Relaxed structures from a DFT study of In on As's site near the interface of HfO2 on In-terminated InAs(001)

They can include metastable forms and reference structures, such as a clean host or a free molecule. Learned potentials proposed many of the starting structures, and made any amorphous part.

A periodic cell (As39H2Hf42In49O95), relaxed in r2SCAN:
227
Lattice="12.2171 0 0 0 12.2171 0 -0.5656 0.4822 28.2393" pbc="T T T"
O 0.865 0.766 0.061
In 12.028 2.764 0.254
In 8.573 7.017 0.408
In 9.295 11.927 0.457
In 2.936 0.214 0.746
In 2.714 6.483 0.774
In 7.266 4.873 1.575
As 10.725 7.99 1.583
As 4.689 1.802 1.796
As 1.176 4.612 1.756
As 4.548 7.995 1.827
As 7.365 10.831 1.835
As 10.349 1.642 1.893
As 1.378 10.736 1.981
In 2.935 3.157 3.172
In 11.868 6.221 3.217
In 9.086 9.319 3.206
In 12.032 0.132 3.369
In 5.87 0.172 3.413
In 8.712 3.231 3.386
In 2.879 9.269 3.519
In 5.714 6.59 3.698
As 1.379 1.713 4.818
As 10.425 4.686 4.832
As 1.275 7.648 4.842
As 4.325 4.724 4.874
As 7.587 7.882 4.918
As 10.481 10.835 4.886
As 7.42 1.608 4.997
As 4.428 10.82 4.98
In 12.042 3.209 6.342
In 2.838 0.164 6.393
In 5.892 3.211 6.42
In 8.991 6.216 6.424
In 12.032 9.267 6.355
In 8.993 0.113 6.47
In 2.796 6.233 6.458
In 5.979 9.342 6.495
As 4.329 1.707 7.942
As 10.552 1.671 7.911
As 7.398 4.762 7.939
As 4.392 7.768 7.919
As 10.511 7.765 7.928
As 1.357 10.785 7.894
As 1.271 4.728 7.987
As 7.504 10.819 8.051
In 9.003 3.231 9.366
In -0.182 12.289 9.409
In 5.862 12.375 9.428
In 2.822 3.224 9.496
In 5.877 6.274 9.497
In 12.01 6.309 9.53
In 9.019 9.221 9.542
In 2.884 9.288 9.47
As 7.457 1.708 10.832
As 1.272 1.647 10.938
As 4.299 4.813 11.032
As 10.413 4.787 10.987
As 10.655 10.691 11.009
As 4.427 10.795 10.99
As 1.341 7.831 11.074
As 7.412 7.752 11.071
In 8.942 12.243 12.203
In 5.992 3.299 12.338
In 11.924 3.183 12.405
In 2.833 12.34 12.398
In 8.921 6.255 12.639
In 5.965 9.34 12.629
In 2.792 6.32 12.669
In -0.012 9.352 12.796
As 4.499 1.665 13.688
As 10.214 1.679 13.742
As 1.244 4.577 14.037
As 7.738 10.782 13.967
As 7.333 4.684 14.157
As 10.578 7.649 14.187
As 4.292 7.95 14.192
As 1.516 11.061 14.263
In 6.011 12.347 15.127
In 11.812 0.427 15.319
In 3.099 3.164 15.255
In 8.521 2.721 15.507
In 11.528 5.54 15.522
In 5.591 6.099 15.508
In 9.423 9.402 15.764
In 3.229 9.72 15.955
O 11.071 10.787 16.038
O 10.075 4.136 16.131
O 3.909 4.915 16.083
O 5.15 10.805 16.226
O 6.686 1.698 16.447
O 2.744 1.711 16.634
O -0.139 2.003 16.782
H 8.182 9.317 16.958
O 9.428 1.695 17.183
O 1.566 9.247 17.313
O 8.429 6.539 17.649
O 10.882 8.357 17.562
O 11.789 5.369 17.695
O 5.614 6.347 17.66
Hf -0.261 10.115 17.733
Hf 10.71 3.224 17.828
O 4.127 9.048 17.82
Hf 1.453 1.691 18.03
Hf 3.866 5.307 18.091
Hf 5.676 10.366 18.178
Hf 5.832 1.824 18.275
O 4.7 3.38 18.314
O 0.788 11.939 18.276
Hf 10.235 6.716 18.495
O 7.526 11.4 18.519
O 4.901 12.291 18.489
O 2.28 3.93 18.572
O 10.117 10.898 18.604
O 2.285 6.549 18.698
Hf 9.076 0.498 18.796
Hf 7.08 6.811 19
O 6.899 8.886 19.008
O 9.743 4.598 19.149
Hf 2.575 8.673 19.091
O 0.111 3.087 19.197
O 7.55 2.033 19.264
Hf 0.764 5.167 19.448
O 10.025 2.127 19.64
O 2.592 1.292 19.685
O 0.463 9.612 19.672
Hf 8.635 9.965 19.713
O 2.893 10.597 19.745
O 9.02 7.78 19.852
O 11.752 6.875 19.967
O 4.36 5.13 20.075
O 7.228 5.079 20.078
Hf 3.469 3.23 20.244
O 4.323 7.913 20.199
O 5.324 10.459 20.239
Hf 8.461 3.506 20.32
O 5.042 1.901 20.417
Hf 1.214 11.5 20.396
Hf 4.227 12.132 20.453
O 11.724 12.53 20.556
O 8.991 11.855 20.732
O 2.136 4.943 21.012
Hf 11.536 2.384 21.096
O 1.832 7.857 21.139
O 10.217 9.546 21.225
Hf -0.064 8.421 21.269
O -0.295 4.547 21.364
Hf 3.466 6.521 21.453
O 6.865 7.306 21.464
Hf 5.613 8.917 21.496
O 7.667 9.773 21.679
O 1.236 2.539 21.815
O 2.635 12.164 21.822
O 5.796 12.349 21.89
O 9.724 3.245 21.979
O 6.966 3.298 22.02
O 8.863 5.862 22.047
Hf 8.868 7.967 21.997
Hf 10.561 11.524 22.073
O 0.392 10.461 22.16
O 3.736 2.932 22.277
Hf 6.889 5.311 22.326
Hf 5.506 1.965 22.584
O 4.989 5.616 22.56
O 10.846 7.455 22.633
O 11.199 1.175 22.697
Hf 10.564 5.117 22.784
O 4.221 8.069 22.787
Hf 1.413 4.479 22.889
Hf 2.304 1.445 23.209
O 5.596 10.109 23.231
Hf 7.155 11.435 23.151
O 2.76 5.846 23.391
O 9.034 12.292 23.382
O 0.085 5.67 23.805
Hf 9.843 1.968 23.963
O 8.606 8.096 23.951
O 10.826 10.637 24.036
O 4.074 1.047 24.06
O 6.704 1.091 24.071
O 11.124 3.534 24.097
O 0.996 0.434 24.347
O 1.937 3.172 24.3
Hf 0.712 10.602 24.349
O 6.812 5.369 24.354
Hf 4.558 6.152 24.495
Hf 4.257 9.273 24.55
O 9.837 5.763 24.651
O 0.387 8.593 24.674
O 2.727 10.583 24.689
O 8.404 3.068 24.835
Hf 10.586 7.86 24.792
O 7.765 10.574 24.94
O 5.751 7.824 25.07
O 3.206 7.661 25.286
O 10.624 0.964 25.52
Hf 11.558 4.84 25.699
Hf 7.485 8.613 25.692
Hf 9.605 11.23 25.664
O 4.184 4.657 25.768
Hf 7.013 1.88 25.94
Hf 8.264 4.919 25.865
O 9.71 9.166 26.033
O 5.043 10.475 26.019
Hf 3.911 12.27 25.972
O 1.336 5.356 26.148
Hf 1.346 7.385 26.084
O 11.515 6.852 26.24
Hf 0.305 0.952 26.328
Hf 2.38 3.614 26.304
O 0.203 11.087 26.316
O 2.375 1.405 26.475
O 0.243 3.123 26.534
O 5.258 1.319 26.598
O 8.113 6.822 26.564
O 8.206 0.525 26.652
O 6.949 3.707 26.898
O 10.026 4.363 26.956
H 2.905 6.644 27.443
O 6.976 9.063 27.598
O 1.045 8.444 27.739
O 10.096 11.221 27.672
In 5.008 4.336 27.913
O 3.548 11.532 27.861
O 2.982 3.865 28.102
In -0.407 10.007 28.197
In 5.244 10.218 28.199

A periodic cell (As39H2Hf42In49O95), relaxed in r2SCAN:
227
Lattice="12.2171 0 0 0 12.2171 0 -0.5656 0.4822 28.2393" pbc="T T T"
O 1.128 0.703 0.05
In 8.665 6.958 0.309
In 0.219 2.641 0.454
In 9.369 11.894 0.453
In 2.842 6.592 0.724
In 2.958 12.226 0.932
As 10.739 7.986 1.588
As 1.344 4.685 1.778
In 7.658 4.874 1.773
As 7.43 10.785 1.79
As 10.584 1.5 1.853
As 4.567 8.098 1.872
As 4.636 1.647 2.123
As 1.342 10.597 2.092
In 11.918 6.229 3.222
In 8.987 3.038 3.283
In 5.848 6.241 3.296
In 9.085 9.242 3.264
In 2.945 3.3 3.382
In 6.122 12.253 3.539
In 12.08 12.25 3.454
In 2.944 9.227 3.58
As 1.413 1.676 4.849
As 10.48 4.665 4.819
As 7.491 7.76 4.811
As 1.306 7.629 4.885
As 10.475 10.785 4.93
As 7.552 1.642 5.015
As 4.372 4.805 4.975
As 4.474 10.823 5.015
In 2.896 0.168 6.436
In 5.934 3.219 6.404
In 12.075 3.204 6.362
In 8.981 6.23 6.351
In 12.05 9.239 6.383
In 6.03 9.254 6.447
In 2.796 6.209 6.521
In 9.018 12.296 6.523
As 10.585 1.657 7.926
As 7.445 4.759 7.927
As 10.505 7.732 7.919
As 4.412 7.763 7.932
As 1.388 10.774 7.898
As 4.388 1.715 7.956
As 1.27 4.71 8.036
As 7.497 10.772 8.047
In 9.026 3.224 9.366
In -0.15 12.277 9.417
In 5.888 12.348 9.432
In 2.854 3.215 9.508
In 5.905 6.259 9.485
In 11.997 6.296 9.544
In 9.031 9.204 9.536
In 2.911 9.279 9.478
As 7.474 1.698 10.827
As 1.292 1.641 10.946
As 4.319 4.816 11.034
As 10.409 4.78 11.006
As 10.668 10.68 11.003
As 4.437 10.792 11.002
As 7.421 7.745 11.074
As 1.344 7.827 11.07
In 8.96 12.237 12.199
In 6.007 3.292 12.329
In 11.933 3.177 12.403
In 2.844 12.334 12.407
In 8.92 6.253 12.648
In 5.972 9.33 12.629
In 2.796 6.321 12.663
In -0.008 9.345 12.794
As 4.508 1.669 13.684
As 10.212 1.685 13.742
As 1.241 4.581 14.032
As 7.738 10.788 13.962
As 7.326 4.685 14.158
As 10.57 7.658 14.192
As 4.287 7.956 14.191
As 1.507 11.066 14.264
In 6.015 12.355 15.126
In 3.094 3.163 15.239
In 11.807 0.439 15.321
In 8.51 2.724 15.505
In 11.517 5.542 15.512
In 5.581 6.101 15.501
In 9.406 9.422 15.754
In 3.218 9.735 15.947
O 11.051 10.808 16.04
O 10.059 4.145 16.128
O 3.897 4.917 16.067
O 5.146 10.819 16.223
O 6.675 1.705 16.456
O 2.707 1.711 16.611
O -0.168 2.02 16.787
H 8.184 9.344 16.971
O 9.402 1.712 17.199
O 1.543 9.267 17.31
O 8.405 6.552 17.643
O 10.86 8.384 17.567
O 11.765 5.391 17.684
O 5.588 6.352 17.654
Hf -0.281 10.141 17.735
Hf 10.684 3.242 17.83
O 4.104 9.075 17.814
Hf 1.433 1.717 18.02
Hf 3.842 5.302 18.075
Hf 5.659 10.383 18.176
Hf 5.817 1.84 18.279
O 4.664 3.376 18.297
O 0.764 11.963 18.278
Hf 10.213 6.737 18.485
O 7.507 11.42 18.532
O 4.883 12.309 18.491
O 2.246 3.932 18.551
O 10.1 10.932 18.619
O 2.266 6.557 18.693
Hf 9.052 0.522 18.815
Hf 7.052 6.822 18.991
O 6.878 8.9 18.999
Hf 2.547 8.695 19.079
O 0.08 3.115 19.202
O 9.724 4.619 19.152
O 7.527 2.055 19.285
Hf 0.737 5.19 19.433
O 2.564 1.294 19.676
O 10.003 2.149 19.657
O 0.437 9.64 19.67
Hf 8.618 9.977 19.704
O 9.002 7.802 19.841
O 2.873 10.61 19.753
O 11.73 6.89 19.96
O 4.322 5.123 20.055
O 7.194 5.088 20.065
Hf 3.417 3.239 20.25
O 4.31 7.925 20.174
O 5.305 10.476 20.238
Hf 8.443 3.535 20.331
O 5.004 1.925 20.426
Hf 1.202 11.531 20.393
Hf 4.209 12.149 20.453
O 11.703 12.549 20.567
O 8.958 11.868 20.761
O 2.098 4.949 20.989
Hf 11.517 2.413 21.099
O 1.809 7.887 21.107
O 10.201 9.563 21.231
Hf -0.089 8.443 21.262
O -0.324 4.568 21.394
Hf 3.425 6.536 21.407
O 6.848 7.321 21.451
Hf 5.587 8.923 21.479
O 7.648 9.78 21.661
O 1.23 2.554 21.793
O 2.624 12.198 21.83
O 5.796 12.376 21.872
O 6.946 3.317 22.034
O 9.702 3.263 22
O 8.839 5.864 22.024
Hf 8.851 7.97 21.983
Hf 10.559 11.547 22.073
O 0.39 10.472 22.154
O 3.709 2.96 22.289
Hf 6.859 5.333 22.331
O 4.953 5.654 22.503
Hf 5.482 1.989 22.579
O 10.822 7.456 22.629
O 11.178 1.208 22.702
Hf 10.525 5.13 22.815
O 4.186 8.107 22.764
Hf 1.361 4.521 22.88
Hf 7.166 11.428 23.081
Hf 2.293 1.486 23.221
O 5.589 10.13 23.22
O 2.692 5.915 23.321
O 9.028 12.309 23.401
O 0.041 5.682 23.857
O 8.57 8.117 23.929
Hf 9.842 1.981 23.981
O 10.845 10.684 24.03
O 4.087 1.078 24.054
O 6.68 1.076 24.072
O 11.078 3.551 24.143
O 0.955 0.437 24.302
O 1.812 3.192 24.29
O 6.758 5.378 24.339
Hf 0.714 10.606 24.349
Hf 4.505 6.175 24.429
Hf 4.245 9.292 24.536
O 9.765 5.765 24.649
O 0.342 8.602 24.672
O 2.752 10.666 24.725
Hf 10.54 7.837 24.794
O 8.361 3.069 24.885
O 7.756 10.601 24.901
O 5.711 7.857 25.063
O 3.147 7.701 25.237
O 10.642 0.976 25.521
O 4.066 4.598 25.46
Hf 9.606 11.239 25.627
Hf 7.438 8.666 25.66
Hf 11.472 4.826 25.771
Hf 7.053 1.839 25.888
Hf 8.198 4.938 25.912
Hf 3.885 12.272 25.942
O 9.69 9.189 25.999
O 5.055 10.489 26.025
Hf 1.307 7.373 26.062
Hf 2.445 3.696 26.235
O 1.283 5.35 26.229
Hf 0.366 0.985 26.28
O 2.415 1.46 26.296
O 11.468 6.855 26.256
O 0.265 11.116 26.316
O 8.109 6.873 26.475
O 8.211 0.502 26.648
O 0.188 3.115 26.611
O 5.249 1.401 26.682
O 9.885 4.442 26.924
O 6.844 3.639 27.006
H 2.928 6.665 27.38
O 6.984 9.035 27.599
O 10.144 11.214 27.631
O 1.045 8.456 27.702
O 3.569 11.595 27.846
O 3.246 3.809 27.991
In 5.117 3.038 28.141
In -0.378 10.016 28.178
In 5.222 10.153 28.201

A periodic cell (As39H2Hf42In49O95, charge +1, net moment 1 μB), relaxed in r2SCAN:
227
Lattice="12.2171 0 0 0 12.2171 0 -0.5656 0.4822 28.2393" pbc="T T T"
O 0.873 0.738 0.036
In 12.029 2.759 0.235
In 8.469 6.963 0.389
In 9.31 11.928 0.452
In 2.745 6.481 0.737
In 2.815 0.075 0.754
In 7.369 4.627 1.509
As 10.652 7.917 1.55
As 1.182 4.625 1.713
As 4.53 8.024 1.805
As 7.383 10.801 1.804
As 10.403 1.601 1.891
As 4.5 1.573 2.045
As 1.284 10.617 2.001
In 2.851 3.239 3.24
In 11.862 6.207 3.203
In 9.097 9.287 3.205
In 12.04 0.091 3.386
In 8.808 3.137 3.427
In 2.871 9.238 3.523
In 5.992 12.254 3.507
In 5.711 6.603 3.634
As 1.378 1.679 4.83
As 10.456 4.666 4.845
As 1.274 7.614 4.839
As 4.374 4.722 4.851
As 7.594 7.84 4.893
As 10.482 10.802 4.891
As 7.452 1.58 5.035
As 4.419 10.775 5.002
In 2.853 0.15 6.413
In 5.904 3.192 6.433
In 12.053 3.179 6.368
In 9 6.191 6.425
In 12.04 9.238 6.361
In 2.809 6.207 6.452
In 5.986 9.287 6.499
In 9.01 12.28 6.504
As 10.557 1.645 7.923
As 4.34 1.695 7.947
As 7.407 4.745 7.94
As 4.392 7.737 7.922
As 10.514 7.745 7.927
As 1.363 10.765 7.89
As 1.288 4.708 7.986
As 7.498 10.777 8.055
In 9.01 3.214 9.375
In -0.171 12.269 9.419
In 5.872 12.354 9.432
In 2.833 3.211 9.509
In 5.884 6.255 9.506
In 12.021 6.292 9.529
In 2.889 9.272 9.473
In 9.027 9.197 9.552
As 7.461 1.692 10.831
As 1.277 1.635 10.939
As 4.303 4.804 11.038
As 10.419 4.778 10.983
As 10.659 10.677 11.01
As 4.429 10.783 10.988
As 7.414 7.739 11.074
As 1.343 7.821 11.072
In 8.95 12.232 12.207
In 5.999 3.289 12.337
In 11.93 3.176 12.405
In 2.84 12.33 12.399
In 8.928 6.248 12.64
In 5.97 9.334 12.632
In 2.795 6.318 12.674
In -0.007 9.344 12.801
As 4.502 1.662 13.683
As 10.213 1.681 13.738
As 1.245 4.575 14.033
As 7.739 10.779 13.968
As 7.334 4.684 14.15
As 10.575 7.653 14.187
As 4.292 7.954 14.191
As 1.513 11.063 14.261
In 6.018 12.354 15.124
In 3.105 3.168 15.246
In 11.812 0.438 15.319
In 8.522 2.727 15.503
In 11.528 5.545 15.515
In 5.596 6.105 15.502
In 9.426 9.407 15.771
In 3.233 9.733 15.951
O 11.068 10.802 16.036
O 10.073 4.146 16.125
O 3.914 4.92 16.073
O 5.152 10.819 16.226
O 6.686 1.708 16.445
O 2.741 1.716 16.624
O -0.144 2.018 16.78
H 8.181 9.337 16.962
O 9.423 1.71 17.186
O 1.565 9.266 17.311
O 8.424 6.557 17.649
O 10.875 8.38 17.561
O 11.782 5.39 17.687
O 5.613 6.356 17.654
Hf -0.261 10.138 17.732
Hf 10.705 3.241 17.824
O 4.128 9.067 17.817
Hf 1.453 1.712 18.021
Hf 3.866 5.314 18.08
Hf 5.676 10.384 18.178
Hf 5.832 1.841 18.271
O 4.69 3.387 18.308
O 0.786 11.959 18.273
Hf 10.232 6.736 18.491
O 7.525 11.418 18.522
O 4.902 12.31 18.492
O 2.273 3.939 18.558
O 10.116 10.922 18.609
O 2.287 6.562 18.692
Hf 9.072 0.518 18.798
Hf 7.072 6.829 18.996
O 6.898 8.903 19.008
O 9.739 4.616 19.148
Hf 2.573 8.695 19.082
O 0.104 3.112 19.196
O 7.545 2.054 19.27
Hf 0.762 5.19 19.432
O 10.022 2.145 19.644
O 2.583 1.297 19.681
O 0.46 9.641 19.669
Hf 8.636 9.982 19.709
O 2.898 10.612 19.751
O 9.02 7.799 19.854
O 11.752 6.892 19.961
O 4.35 5.137 20.065
O 7.221 5.098 20.084
Hf 3.45 3.246 20.242
O 4.334 7.929 20.187
O 5.333 10.483 20.244
Hf 8.459 3.529 20.319
O 5.03 1.927 20.427
Hf 1.223 11.53 20.388
Hf 4.232 12.152 20.455
O 11.724 12.549 20.558
O 8.982 11.872 20.743
O 2.127 4.957 20.995
Hf 11.536 2.407 21.088
O 1.833 7.885 21.113
O 10.22 9.565 21.227
Hf -0.063 8.444 21.259
O -0.3 4.567 21.38
Hf 3.454 6.543 21.427
O 6.87 7.331 21.47
Hf 5.606 8.932 21.491
O 7.67 9.791 21.683
O 1.243 2.558 21.793
O 2.646 12.191 21.831
O 5.805 12.385 21.892
O 6.964 3.318 22.037
O 9.719 3.263 21.986
O 8.863 5.879 22.045
Hf 8.871 7.984 21.993
Hf 10.569 11.544 22.064
O 0.404 10.481 22.156
O 3.725 2.961 22.286
Hf 6.887 5.338 22.329
O 4.987 5.664 22.537
Hf 5.499 2.001 22.584
O 10.849 7.467 22.63
O 11.201 1.201 22.696
Hf 10.557 5.136 22.793
O 4.201 8.12 22.779
Hf 1.402 4.508 22.877
Hf 7.167 11.44 23.112
Hf 2.301 1.482 23.203
O 5.595 10.145 23.223
O 2.724 5.91 23.343
O 9.033 12.316 23.389
O 0.076 5.687 23.826
Hf 9.845 1.991 23.947
O 8.613 8.104 23.955
O 10.841 10.667 24.021
O 4.076 1.103 24.091
O 6.677 1.089 24.095
O 11.104 3.556 24.112
O 0.988 0.453 24.324
O 1.857 3.183 24.298
Hf 0.725 10.624 24.344
O 6.834 5.382 24.355
Hf 4.521 6.184 24.458
Hf 4.267 9.317 24.546
O 9.821 5.77 24.668
O 0.39 8.616 24.67
O 2.75 10.659 24.741
Hf 10.595 7.864 24.785
O 8.394 3.074 24.869
O 7.78 10.582 24.92
O 5.751 7.877 25.062
O 3.196 7.711 25.268
O 10.616 0.991 25.515
O 4.109 4.603 25.502
Hf 9.618 11.246 25.633
Hf 11.559 4.848 25.711
Hf 7.489 8.635 25.675
Hf 7.05 1.885 25.908
Hf 8.251 4.944 25.875
O 9.739 9.185 26.024
O 5.073 10.558 26.014
Hf 3.917 12.327 25.965
Hf 1.348 7.402 26.072
O 1.34 5.373 26.181
O 11.518 6.865 26.24
Hf 0.319 1.004 26.282
Hf 2.465 3.689 26.259
O 0.188 11.118 26.299
O 2.394 1.434 26.447
O 0.237 3.139 26.55
O 8.105 6.84 26.562
O 8.187 0.522 26.652
O 5.237 1.501 26.722
O 6.968 3.689 26.989
O 10.019 4.383 26.973
H 2.919 6.684 27.404
O 6.945 9.046 27.598
O 1.035 8.454 27.73
O 10.076 11.216 27.657
O 3.555 11.569 27.849
O 3.193 3.872 28.036
In -0.462 9.971 28.128
In 5.129 3.23 28.204
In 5.228 10.216 28.177

A periodic cell (As39H2Hf42In49O95, charge +1, net moment 1 μB), relaxed in r2SCAN:
227
Lattice="12.2171 0 0 0 12.2171 0 -0.5656 0.4822 28.2393" pbc="T T T"
In 12.055 2.771 0.186
In 5.311 2.317 0.41
In 8.369 6.786 0.419
In 9.255 11.993 0.447
In 7.363 4.139 0.835
In 2.673 6.515 0.766
In 2.577 11.943 0.81
As 10.498 7.847 1.557
As 1.115 4.645 1.716
As 4.467 8.05 1.819
As 7.322 10.849 1.785
As 10.458 1.592 1.861
As 0.977 10.326 1.98
As 4.039 1.208 2.325
In 11.786 6.207 3.214
In 8.994 9.29 3.184
In 8.811 3.132 3.27
In 2.676 3.217 3.299
In 12.002 12.219 3.375
In 2.777 9.238 3.525
In 5.619 6.584 3.62
In 5.922 12.178 3.585
As 4.3 4.682 4.828
As 10.349 4.659 4.815
As 1.238 1.638 4.879
As 7.404 1.634 4.94
As 1.208 7.589 4.854
As 7.51 7.819 4.876
As 10.391 10.777 4.886
As 4.338 10.706 5.063
In 2.787 0.139 6.425
In 5.855 3.184 6.412
In 11.916 3.151 6.38
In 2.743 6.164 6.443
In 8.921 6.187 6.414
In 11.967 9.223 6.357
In 5.913 9.219 6.531
In 8.922 12.294 6.458
As 10.453 1.619 7.94
As 4.296 1.688 7.933
As 7.347 4.733 7.938
As 4.318 7.68 7.944
As 10.45 7.726 7.92
As 1.296 10.747 7.89
As 1.207 4.675 7.97
As 7.432 10.772 8.024
In 8.945 3.213 9.393
In 5.825 12.346 9.423
In 11.99 12.259 9.415
In 2.782 3.204 9.493
In 5.836 6.232 9.524
In 11.974 6.283 9.521
In 8.976 9.205 9.533
In 2.836 9.258 9.468
As 7.41 1.678 10.839
As 1.236 1.625 10.927
As 4.255 4.782 11.044
As 10.383 4.771 10.984
As 10.614 10.666 11.007
As 4.388 10.77 10.975
As 7.377 7.737 11.063
As 1.299 7.809 11.071
In 8.914 12.227 12.209
In 5.961 3.28 12.346
In 11.909 3.177 12.404
In 2.811 12.328 12.386
In 8.904 6.257 12.633
In 5.947 9.341 12.625
In 2.767 6.319 12.673
In -0.032 9.35 12.798
As 4.473 1.65 13.688
As 10.204 1.669 13.731
As 1.233 4.573 14.035
As 7.724 10.765 13.974
As 7.323 4.682 14.139
As 10.557 7.658 14.182
As 4.279 7.952 14.185
As 1.509 11.056 14.257
In 6.015 12.358 15.118
In 11.82 0.445 15.314
In 3.106 3.183 15.251
In 8.536 2.739 15.495
In 11.532 5.568 15.516
In 5.605 6.117 15.497
In 9.447 9.404 15.796
In 3.255 9.735 15.955
O 11.086 10.804 16.037
O 10.088 4.157 16.12
O 3.932 4.926 16.08
O 5.157 10.832 16.24
O 6.7 1.714 16.432
O 2.784 1.734 16.641
O -0.112 2.023 16.773
H 8.186 9.354 16.968
O 9.453 1.724 17.17
O 1.6 9.276 17.314
O 10.904 8.389 17.561
O 11.808 5.405 17.686
O 5.651 6.368 17.652
O 8.455 6.589 17.661
Hf -0.228 10.15 17.731
Hf 10.736 3.251 17.812
O 4.167 9.064 17.823
Hf 1.483 1.718 18.026
Hf 3.906 5.33 18.086
Hf 5.699 10.398 18.19
Hf 5.859 1.845 18.261
O 4.733 3.401 18.323
O 0.823 11.967 18.268
Hf 10.261 6.755 18.51
O 7.551 11.433 18.515
O 4.93 12.32 18.504
O 2.316 3.953 18.566
O 10.144 10.926 18.6
O 2.329 6.578 18.691
Hf 9.101 0.527 18.778
Hf 7.103 6.857 19.003
O 6.932 8.925 19.025
O 9.765 4.628 19.139
Hf 2.614 8.708 19.088
O 7.574 2.066 19.249
O 0.14 3.124 19.178
Hf 0.803 5.202 19.424
O 10.056 2.156 19.628
O 2.619 1.307 19.686
O 0.503 9.657 19.662
Hf 8.665 10.005 19.726
O 2.947 10.626 19.753
O 9.051 7.818 19.88
O 11.792 6.907 19.963
O 7.272 5.135 20.105
O 4.397 5.156 20.07
Hf 3.498 3.26 20.244
O 4.387 7.952 20.208
Hf 8.485 3.537 20.301
O 5.382 10.508 20.266
O 5.071 1.934 20.442
Hf 1.271 11.545 20.387
Hf 4.28 12.172 20.475
O 11.779 0.354 20.556
O 9.033 11.901 20.717
O 2.178 4.979 20.989
Hf 11.573 2.425 21.074
O 1.876 7.9 21.113
O 10.256 9.59 21.217
Hf -0.02 8.467 21.253
O -0.248 4.577 21.35
Hf 3.502 6.564 21.437
O 6.915 7.373 21.516
Hf 5.649 8.966 21.524
O 7.71 9.836 21.723
O 1.282 2.562 21.792
O 2.695 12.201 21.84
O 5.854 12.404 21.938
O 7.002 3.334 22.038
O 9.746 3.308 21.956
Hf 8.907 8.038 22.033
Hf 10.594 11.569 22.048
O 8.903 5.938 22.086
O 0.447 10.493 22.141
O 3.764 2.982 22.296
Hf 6.939 5.36 22.328
O 5.041 5.69 22.538
Hf 5.54 2.023 22.611
O 10.9 7.504 22.625
O 11.186 1.235 22.673
Hf 10.614 5.168 22.756
O 4.231 8.152 22.799
Hf 1.466 4.513 22.862
Hf 2.34 1.49 23.215
Hf 7.177 11.485 23.223
O 5.639 10.158 23.275
O 2.791 5.91 23.356
O 9.05 12.334 23.386
O 0.14 5.699 23.783
Hf 9.826 2.035 23.917
O 8.712 8.195 24.02
O 10.859 10.657 23.974
O 4.117 1.114 24.104
O 11.121 3.579 24.078
O 6.701 1.134 24.167
O 0.984 0.453 24.266
O 1.874 3.191 24.295
Hf 0.743 10.635 24.319
O 6.87 5.433 24.36
Hf 4.596 6.185 24.471
O 9.916 5.816 24.635
O 0.477 8.616 24.648
Hf 4.287 9.333 24.57
O 8.386 3.139 24.817
Hf 10.687 7.889 24.775
O 2.77 10.674 24.768
O 7.867 10.6 25.017
O 5.813 7.903 25.065
O 3.281 7.704 25.309
O 10.626 1.048 25.483
O 4.188 4.607 25.528
Hf 9.713 11.315 25.629
Hf 11.653 4.85 25.664
Hf 7.505 8.647 25.729
Hf 8.377 5.008 25.819
Hf 7.043 2.03 25.985
O 5.106 10.565 26.044
Hf 3.95 12.352 25.991
O 1.423 5.37 26.138
Hf 1.416 7.398 26.067
O 10.017 9.242 26.12
Hf 0.35 1.031 26.234
O 11.599 6.858 26.217
O 0.084 11.142 26.23
O 2.413 1.432 26.348
Hf 2.546 3.684 26.252
O 0.285 3.142 26.53
O 8.217 6.894 26.549
O 8.194 0.666 26.66
O 5.239 1.539 26.807
O 10.122 4.415 26.935
O 7.258 3.805 27.065
H 2.897 6.683 27.455
O 1.004 8.46 27.707
O 6.895 8.95 27.651
O 10.001 11.271 27.666
O 3.505 11.554 27.845
In 11.483 9.751 27.913
O 3.035 3.77 28.105
O 0.301 1.178 28.221
In 5.202 10.18 28.192
